Within ωB97M-V//ωB97X-D3(BJ), gas-phase elimination of an atomic chlorine anion from CrCl₄⁻ to leave CrCl₃ (remark: not checked against measurements; unsure, as CCSD(T) disagrees) is found to have a reaction energy for dissociation at 0 K of 3.00 eV.
Within DFT (PBEsol), wurtzite GaN with La on 33.3% of the cation sites ((0001) film at -2% biaxial strain, one quasi-random Ga32La16N48 cell, single domain) (remark: not checked against measurements) is found to have a 31 component of the piezoelectric stress tensor e of -1.05 C/m², a 15 component of the piezoelectric stress tensor e of -0.75 C/m² and an e31,f of -1.17 C/m².
Within PBEsol ΔSCF on r2SCAN geometries, the N_Si–Te_Si center in Si (charge +1, atom: N with 3 Si at 1.83 to 1.84 Å, part of the defect) (remark: such values missed their lab check; one k-point can split like atoms by about 0.3 eV) is found to have a N 1s core-level binding energy shift relative to substitutional N on the Si site in charge state -1 of 0.69 eV.
Within transition-state theory on rev-vdW-DF2//r2SCAN+rVV10, the reaction H* + H* → H2(g) (recombinative desorption) at neighbouring atoms of two dimers in one row (Si-H and Si-H) on otherwise clean Si(001)-2×1, with one Sn atom just under the site (2.36 nm² cell) (remark: r2SCAN+rVV10 missed its lab check on barriers) is found to have a log10 of k in 1/s for the activated step at a temperature of 400 °C of 1.9, a log10 of k in 1/s for the activated step at a temperature of 600 °C of 4.6, a log10 of k in 1/s for the activated step at a temperature of 800 °C of 6.2 and a log10 of k in 1/s for the activated step at a temperature of 1000 °C of 7.4.
The reaction O-H* + O-AlMe(OiPr)* → (O)2Al(OiPr)* + CH4 (later ligand exchange; following O-H* + AlMe2(OiPr) → O-AlMe(OiPr)* + CH4; the grafted Al is bonded to one O and one OH of the surface) on amorphous SiO2 with 4.1 OH per nm² (1.45 nm² cell) was studied in HSE06-D3(BJ)//r2SCAN+rVV10 (remark: not checked against measurements; one patch of a glass that a learned potential made), where its ΔE to the non-interacting products (reaction energy) equals 0.02 eV and its ΔEr at the best site identified, products at infinite separation equals -0.12 eV.
Within r2SCAN ΔSCF, the Al_Ga–Vac_O center in InGaZnO₄ (P2/m) (Ga and Zn ordered in rows, charge 0, on the O site with 2 Ga at 1.88 to 2.15 Å and 2 Zn at 1.97 Å, atom: Ga with 4 O at 1.95 to 2.23 Å, 1.6 Å from the defect) (remark: such values missed their lab check, which had only other elements) is found to have a Ga 2p core-level binding energy shift from the defect-free crystal of -0.38 eV, an initial-state component of the gallium 2p XPS chemical shift, referenced to the defect-free host of 0.18 eV and a final-state relaxation contribution to the Ga 2p BE shift from the perfect-lattice value of -0.56 eV.
Within transition-state theory on rev-vdW-DF2//r2SCAN+rVV10, the reaction [C2H3O2]* + Mo(CO)6 → [C2H3O2]Mo(CO)5* + CO at a full inhibitor layer of acetic acid (bound by AcOH + OH* → C2H3O2* + H2O; 5.4 per nm²) on OH-terminated amorphous Al₂O₃ (7.2 OH nm⁻²) (at a gas pressure of 10 Pa, in a 1.11 nm² simulation cell) (remark: not checked against measurements; one patch of a glass that a learned potential made; the reference layer relaxed to a lower form; the slab has a lower form; with estimated vibrations) is found to have a log10(r_net / s⁻¹) per site at 150 °C, competing reactions neglected of -11.2, a log10(r_net / s⁻¹) per site at 250 °C, competing reactions neglected of -9.0 and a log10(r_net / s⁻¹) per site at 350 °C, competing reactions neglected of -7.4.
Within ωB97M-V//ωB97X-D3(BJ), gaseous MnCl(CO)4⁺ (cation of: tetracarbonylchloromanganese) is found to have a spin multiplicity of the ground state of 6.
Within scalar-relativistic r2SCAN, a two-atom system of uncharged Sc and Bi in free space (lowest state identified, negative values mean the bismuth end is negative) is found to have a dipole at 2.2 Å internuclear separation of -4.90 D and a dipole at 2.4 Å internuclear separation of -5.63 D.
a defect of charge +2 consisting of holes self-trapped as a peroxide in an amorphous oxide of indium, gallium and zinc in the atomic ratio 1:3:2 (on atoms within a few Å of an O site at the VBM, initially bonded to Ga (1.91 Å), Zn (1.94 Å) and In (2.02 Å)) was studied in HSE06 hybrid DFT (remark: a learned potential made the glass; not checked against measurements, and a related check on crystals missed; a single hole may be bound too weakly; one site in one model), where its effective electron correlation energy (U) equals -0.55 eV.
the gas-phase dissociative ionization e⁻ + SnMeCl → SnMe + Cl⁺ + 2 e⁻ was studied in B2GP-PLYP-D3(BJ)//ωB97X-D3(BJ) (remark: not checked against measurements), where its thermochemical reaction threshold ΔE(0 K) equals 16.86 eV.
one O atom replacing one Al atom 2.3 Å under the Al-terminated (001) face of theta-phase CuAl₂ (O shifts off the site during geometry optimization) was studied in rev-vdW-DF2 (remark: metastable, as the impurity lies lower away from the site), where its height of O relative to the top atomic plane of the clean surface equals -3.73 angstrom, its O displacement from the ideal lattice site equals 1.95 angstrom, its distance between O and the closest Al atom equals 1.81 angstrom, its Bader effective charge of O equals -1.73 e and its maximum host-atom displacement equals 0.42 angstrom.
Within r2SCAN meta-GGA, wurtzite AlN alloyed with Sc at 25% of the cation sites ((0001) film, in-plane biaxial strain -1%, a single quasi-random Al₃₆Sc₁₂N₄₈ configuration, best (lowest) unconstrained path found for reversing P in 48 f.u.) (remark: not checked against measurements) is found to have a polarization switching barrier of 80.4 meV per formula unit.
Within RPBE, off-center O on Si's site in CoSi2 (Fm-3m) (remark: not checked against measurements) is found to have a defect formation energy relative to the lowest-energy O site at the Co-rich limit where a native defect becomes spontaneous of 1.22 eV, a defect formation energy relative to the lowest-energy O site at the Si-rich limit where a native defect becomes spontaneous of 2.41 eV and a relative formation energy of O (most stable site = 0) at chemical potentials midway between the two limits of 1.73 eV.
A Si atom (bonded to H and 3 Cl) of intact adsorbed SiHCl3 on clean W(110) surface (adsorption density 0.88 nm⁻²) was studied in r2SCAN ΔSCF on r2SCAN+rVV10 geometries (remark: its lab check passed, but had no case like this; at best metastable, as a reacted form is lower), where its Si 2p3/2 BE (vs. EF, one-point calibration to experiment) equals 103.05 eV.
A H_O center in HfSiO₄ (I4₁/amd) was studied in DD-RSH-CAM (remark: the carriers may be the host's own; this method missed its lab check), where its ε(+1/-1) − Ev equals 6.75 eV and its Ec − ε(+1/-1) equals 2.11 eV.
a tetragonal P4mm BaTiO₃(001) ferroelectric capacitor with Pt(001) electrodes under short-circuit boundary conditions (25 cation planes thick, ending in TiO2, fcc Pt strained to fit the film, abrupt single-domain model, planes counted from the interface that the polarization points away from) was studied in r2SCAN+rVV10 (remark: not checked against measurements), where its average Bader charge of the cations in cation plane 1 equals 2.18 e, its average Bader charge of the cations in cation plane 2 equals 1.57 e, its average Bader charge of the cations in cation plane 3 equals 2.29 e, its average Bader charge of the cations in cation plane 4 equals 1.56 e, its average Bader charge of the cations in cation plane 5 equals 2.29 e and its average Bader charge of the cations in cation plane 6 equals 1.56 e.
the gas-phase protolysis Pt(MeCp)(CH3)3 + CH3OH → Pt(CH3O)(CH3)3 + MeCpH (MeCpH: 1-methylcyclopentadiene) was studied in transition-state theory with Eckart tunneling on ωB97M-V//ωB97X-D3(BJ) (remark: this method missed its lab check on rates), where its log10 k_HPL at 100 °C (k in cm³/molecule/s) equals -29.4, its log10 k_HPL at 200 °C (k in cm³/molecule/s) equals -25.6, its log10 k_HPL at 300 °C (k in cm³/molecule/s) equals -23.6 and its log10 k_HPL at 400 °C (k in cm³/molecule/s) equals -22.3.
Within optB88-vdW//rev-vdW-DF2, the reaction MoCl5* + SiI3* → MoCl4* + SiClI3* on Si-terminated tetragonal MoSi2(112) (remark: this method puts whole depositions too far uphill; an adsorbate has partly split) is found to have a reaction energy with each species adsorbed separately of -0.20 eV.
Within HSE06 on r2SCAN geometries, an O atom (bonded to 1 In and 2 Ga at 1.87 to 2.11 Å) in In-Ga-Zn oxide (amorphous, 1:2:1 metal atomic ratio) (quenched sample no. 4, free of defects) (remark: such values missed their lab check; a learned potential made the glass) is found to have a ¹⁷O C_Q of 6.91 MHz.
Within ωB97M-V//ωB97X-D3(BJ), the gas-phase dissociation GeCl2(OMe2)⁻ (in loosely held pieces) → GeCl(OMe2) + Cl⁻ (remark: not checked against measurements) is found to have a reaction energy for dissociation at 0 K of 1.59 eV.
Within scalar-relativistic r2SCAN, a two-atom system of uncharged Si and Ir in free space (lowest electronic state found, interaction energy divided by the bare nuclear Coulomb repulsion) (remark: not checked against measurements) is found to have an interatomic screening function at 0.6 Å separation of 0.0327, an interatomic screening function at 0.7 Å separation of 0.0225 and an interatomic screening function at 0.8 Å separation of 0.0157.
The Mo-S complex formed by replacing two Cu atoms with one Mo and one S in Cu (Fm3̄m) (supercell size: 108 sites) was studied in r2SCAN meta-GGA, where its pair separation r(Mo–S) for the most stable structure identified equals 2.38 angstrom.
One H2O molecule in non-crystalline AlN (lowest-energy interstitial site of one cell, centre 2.11 Å from the nearest pristine host atom, shortest contact with the host H···N 1.39 Å, static configuration) was studied in r2SCAN+rVV10 (remark: a learned potential made the glass; for the intact gas, which may also react with the glass), where its QTAIM charge of the molecule equals -0.29 e, its maximum intramolecular bond length d_max equals 1.070 angstrom, its largest single-atom displacement of the glass network equals 0.18 angstrom and its glass-network distortion energy ΔE_dist equals 0.91 eV.
Within optB88-vdW//rev-vdW-DF2, CH₃NH₂* on Si-terminated IrSi(011) (setting with b < a < c) (remark: the same calculation in rev-vdW-DF2 missed its lab check) is found to have an E_ads (negative if bound) of -1.53 eV and a formation energy referenced to gas-phase CH₄, NH₃ and H₂ of -0.50 eV.
Within r2SCAN meta-GGA, an In atom (neighbours O at 2.12, 2.15, 2.15, 2.17 and 2.34 Å; nearest metal In at 3.13 Å; 2.12 Å from the defect) with the most spin in its sphere at an O vacancy (charge +1; the missing O was bonded to 3 In and 1 Zn; nearest metals In at 2.1 Å, In at 2.3 Å, Zn at 2.6 Å, In at 2.7 Å and Zn at 2.9 Å) in In-Ga-Zn oxide (amorphous, 3:1:1 metal atomic ratio) (remark: not checked against measurements; a learned potential made the glass; it may ionize in a larger cell; this method's Ga and In couplings were 30 to 70% too small in two measured radicals; the isotropic part lacks core polarization; this form is never the stable one in HSE06) is found to have an isotropic part of the ¹¹⁵In hyperfine tensor of 1390 MHz, a ¹¹⁵In hyperfine coupling tensor principal component (smallest in magnitude) of 1360 MHz, an intermediate-magnitude principal value of the ¹¹⁵In hyperfine tensor of 1362 MHz and a largest-magnitude principal value of the ¹¹⁵In hyperfine tensor of 1449 MHz.
the vapor-phase reaction of Co(acac)2 with AlH₃ to form CoH(acac) and AlH₂(acac) (acac: acetylacetonate) was studied in transition-state theory with Eckart tunneling on PBE0-D3(BJ)//ωB97X-D3(BJ) (remark: not checked against measurements; in ωB97M-V at 300 °C it's limited by collisions, so only an upper bound; one step's saddle wasn't found in DFT; overstated, as the saddle lies below the reactants), where its log10 k_HPL at 100 °C (k in cm³/molecule/s) equals -9.4, its log10 k_HPL at 200 °C (k in cm³/molecule/s) equals -9.3, its log10 k_HPL at 300 °C (k in cm³/molecule/s) equals -9.3 and its log10 k_HPL at 400 °C (k in cm³/molecule/s) equals -9.2.
Within HSE06 hybrid DFT, the N_O–Si_In center in bixbyite In₂O₃ (charge +1, spin 1/2, on the In site with 6 O at a mean 2.19 Å, about C1 symmetry, nucleus: N with 3 In at 2.08 to 2.14 Å, part of the defect and with the most spin) (remark: this charge is never the stable one) is found to have a p contribution to the site's PAW-sphere spin magnetisation of 0.579 electrons.
Within RPBE, Mn at the Cu(111)/bcc Ta(110) coincidence interface (1 solute per 0.78 nm², 14:10 surface unit cell match, twist angle 10.2°, Ta strain 3.1% and -2.7%) (remark: the same calculation in r2SCAN missed its lab check; an idealized interface, with no sites tried inside the Ta; the conductor would break within itself first) is found to have a Rice-Wang strengthening energy per solute atom (positive = strengthening, negative = embrittling), solute remaining on the Ta surface of 0.27 eV.
fcc NbH₂ was studied in RPBE + Boltzmann transport with electron-phonon scattering (remark: the same calculation in r2SCAN missed its lab check), where its phonon contribution to the electrical resistivity at 295 K equals 12.5 μΩ cm and its electron mean free path λ at 295 K, from the ρλ product and the phonon-limited resistivity equals 6.62 nm.
Within DFT (PBEsol), Al₀.₆₇Sc₀.₃₃N (wurtzite), Ca content 2.08% and Hf content 2.08% of cation sites (fully relaxed, single Al₃₀Sc₁₆HfCaN₄₈ SQS, single domain) (remark: not checked against measurements) is found to have an elastic stiffness C11 of 285 GPa, an elastic stiffness C12 of 148 GPa, an elastic stiffness C13 of 132 GPa, an elastic stiffness C33 of 174 GPa and an elastic stiffness C44 of 96 GPa.
A La_Si center in β-SiC was studied in r2SCAN meta-GGA, where its nearest-neighbour La–C distance, charge state 0 equals 2.28 angstrom, its La dopant offset from the lattice site at q = 0 equals 0.20 angstrom, its nearest-neighbour La–C distance, charge state -1 equals 2.29 angstrom and its La dopant offset from the lattice site at q = -1 equals 0.02 angstrom.